Calculations on an O atom (in HMgO; bonded to H and Mg; accepting an H bond from O) of the adsorbed product of the step O-Mg(C5H5)* + H2O → O-Mg(OH)* + CpH (earlier: MgCp2 binds at O-H and loses Cp as CpH) on α-cristobalite SiO2(101) with 4.9 single silanols per nm² (coverage 0.61 per nm²) with r2SCAN ΔSCF on r2SCAN+rVV10 geometries (remark: not checked against measurements; the product may have lower forms) yield a XPS chemical shift of O 1s vs. O bonded to 2 H in H$_2$O(g) of -2.93 eV, an O 1s XPS shift due to initial-state effects, relative to O with 2 bonded H neighbors in H$_2$O vapor of -0.96 eV and an electronic relaxation part of the oxygen 1s XPS shift, referenced to O attached to 2 H in H$_2$O vapour of -1.97 eV.
With HSE06 ΔSCF on r2SCAN geometries, we obtain for an O atom (neighbours Ga at 1.79 Å (which has 4 O), Ga at 1.79 Å (4 O), Zn at 2.39 Å (5 O); 2.58 Å from the defect) at an O vacancy holding one H (charge +1; as H on metal; the missing O was bonded to 1 Ga and 3 Zn; nearest metals Zn at 1.8 Å, Zn at 1.9 Å, Zn at 2.3 Å, Ga at 2.8 Å and Zn at 3.3 Å) in amorphous phase of In-Ga-Zn-O with 1:3:6 cation stoichiometry (remark: not checked against measurements; a learned potential made the glass; without the cell's charged background, about 0.2 eV higher per unit of positive charge) an O 1s BE shift vs. mean O BE of the defect-free film of 0.34 eV.
Calculations on an O atom (of a hydroxyl; neighbours In at 2.11 Å (which has 4 O), In at 2.18 Å (6 O); H at 0.992 Å; 0.99 Å from the defect) at an O vacancy holding two H (charge +2; as one H on metal and a hydroxyl; the missing O was bonded to 2 In and 2 Zn; nearest metals Zn at 1.9 Å, In at 2.0 Å, In at 2.3 Å, Zn at 3.0 Å and Zn at 3.5 Å) in amorphous ternary oxide containing indium and zinc in a mole ratio of 1 to 2 with LAK ΔSCF on r2SCAN geometries (remark: a learned potential made the glass; without the cell's charged background, about 0.2 eV higher per unit of positive charge) yield an O 1s BE shift vs. mean O BE of the defect-free film of 1.26 eV.
With r2SCAN ΔSCF on r2SCAN+rVV10 geometries, we obtain for an O atom (bonded to 2 Si of the surface) of reacted N2O (split into N2 (with no bond to the surface) and O (on Si)) on Si(100)-(2×1), with one F on each dimer atom (coverage 0.85 per nm²) (remark: not checked against measurements; other products may be lower) an O 1s core-level shift with respect to N-bound O in gaseous N$_2$O of -3.94 eV, an initial-state contribution to the oxygen 1s chemical shift from oxygen bonded to nitrogen in N$_2$O vapour of -0.71 eV and a final-state term of ΔBE(O 1s) vs. gas-phase N$_2$O (reference O bonded to N) of -3.23 eV.
Calculations on an O atom (bonded to C, and to Hf of the surface) of intact adsorbed acetic acid on am-HfO$_2$ with a surface OH concentration of 6.7 per nm² (surface coverage 0.84 nm⁻²) with HSE06 ΔSCF on r2SCAN+rVV10 geometries (remark: not checked against measurements; one small patch, and a learned potential made the glass) yield an O 1s core-level shift with respect to C-bound O in gaseous AcOH of -0.86 eV.
Calculations on an O atom (neighbours Zn at 1.85 Å (which has 3 O), Ga at 1.90 Å (4 O), In at 2.12 Å (3 O); 2.68 Å from the defect) at an O vacancy (charge 0; the missing O was bonded to 2 In and 1 Zn; nearest metals In at 2.1 Å, In at 2.2 Å, Zn at 2.5 Å, Zn at 2.8 Å and Zn at 3.6 Å) in InGaZnO$_4$ (amorphous, low density, 4.75 g/cm³) with r2SCAN ΔSCF (remark: not checked against measurements; a learned potential made the glass) yield an O 1s BE shift vs. mean O BE of the defect-free film of 0.34 eV.
Calculations on an O atom (in O2; bonded to O, and to Rh of the surface) of reacted O3 (split into O (on Rh) and O2 (on Rh)) on bare Rh(111) (coverage 1.01 per nm²) with PBEsol ΔSCF on r2SCAN+rVV10 geometries (remark: not checked against measurements; other products may be lower) yield a core-level O 1s binding-energy shift (relative to O bonded to 2 O in gaseous O3, after adding the adsorbate-free surface's work function) of -11.19 eV.
With PBEsol ΔSCF on r2SCAN geometries, we obtain for an O atom (bonded to 2 Al at 1.84 to 1.85 Å and 1 W at 2.17 Å; 3.1 Å from the defect's centre; 2.2 Å into the amorphous Al2O3 from the electrode's outer plane) at Al on W's site (in the electrode's outer plane) in a stack of sandwich of non-crystalline Al$_2$O$_3$ between tungsten (110) slabs enriched in oxygen by 6.2 atoms per nm² (remark: atoms' shifts narrowly missed their lab check; one small model of the interface; the stack has a lower, rebuilt form; includes a wider rearrangement of the stack) a defect-induced shift in the O 1s binding energy of the same atom of -0.27 eV, a contribution of initial-state effects to the oxygen 1s XPS shift compared with the same atom without the defect of -1.04 eV and a final-state contribution to the O 1s core-level shift relative to the same atom without the defect of 0.77 eV.
With r2SCAN ΔSCF, we obtain for an O atom (neighbours Ga at 1.81 Å (which has 4 O), Zn at 1.90 Å (5 O), In at 2.23 Å (6 O); 3.4 Å from the defect) at an O vacancy (charge 0; the missing O was bonded to 2 In and 1 Ga; nearest metals In at 1.7 Å, In at 2.3 Å, Ga at 2.4 Å, Ga at 3.1 Å and Zn at 3.5 Å) in amorphous In-Ga-Zn oxide (In:Ga:Zn = 3:1:2) (remark: not checked against measurements; a learned potential made the glass; it may ionize in a larger cell) an O 1s BE shift vs. mean O BE of the defect-free film of -0.52 eV.
Calculations on an O atom (bonded to 1 H at 0.97 Å, 1 Al at 1.94 Å and 1 Ga at 1.95 Å; bonded to the added H; 0.8 Å into the amorphous InGaZnO4 from the interface) at a Ga vacancy with added 2 H (charge +1; 2.0 Å into the amorphous InGaZnO4 from the interface) in a stack of amorphous Al2O3 on amorphous InGaZnO4 with PBEsol ΔSCF on HSE06 geometries (remark: atoms' shifts narrowly missed their lab check; one small model of the interface; includes a wider rearrangement of the stack; a lower structure may be missing) yield a defect-induced shift in the O 1s binding energy of the same atom of 1.52 eV, a contribution of initial-state effects to the oxygen 1s XPS shift compared with the same atom without the defect of 0.81 eV and a final-state contribution to the O 1s core-level shift relative to the same atom without the defect of 0.71 eV.
With r2SCAN ΔSCF, we obtain for Au on Al's site in alpha-Al2O3 in R-3c (charge -2, atom: O with 3 Al at 1.78 to 1.87 Å, 2.7 Å from the defect) (remark: such values missed their lab check) a change in oxygen 1s binding energy from its perfect-crystal value of -1.76 eV, an initial-state term of ΔE$_B$(O 1s) (defective minus perfect crystal) of -1.73 eV and a core-hole screening component of the oxygen 1s XPS chemical shift vs. the defect-free crystal of -0.03 eV.
With r2SCAN ΔSCF on HSE06 geometries, we obtain for an O atom (bonded to 1 Si at 1.66 Å and 1 Al at 1.82 Å with an angle of 129°; 1.1 Å into the amorphous Si3N4 from the interface) in a stack of a-Al$_2$O$_3$-coated a-Si$_3$N$_4$ (remark: atoms' shifts narrowly missed their lab check; one small model of the interface; the band offset between the layers probably has the wrong sign) an O 1s chemical shift from the average binding energy in the bulk-like region of the amorphous Al$_2$O$_3$ of -1.43 eV.